DFT results

r²SCAN gives Ba3AuIn in Pnma a volumetric mass density of 5.89 g cm⁻³, a decomposition energy (negative if stable) of 71 meV/atom, a cohesive energy E<sub>c</sub> of 2.89 eV per atom and an electronic density of states at the Fermi level N(E<sub>F</sub>) of 0.81 per eV per atom. r²SCAN gives CaZrO3 in Cmcm a volumetric mass density of 4.55 g cm⁻³, a decomposition energy (negative if stable) of 35 meV/atom and a cohesive energy E<sub>c</sub> of 6.82 eV per atom. Measurements on CaZrO3 (perovskite type, Pnma) find a density of 4.621 g/cm³ (X-ray cell volume).